First-principles data

At the PBEsol+D3(BJ) level, rutile SnO2 (remark: doubtful: it includes the strain energy of another functional's geometry) shows an energy relative to the Cc structure of -538.8 meV/atom.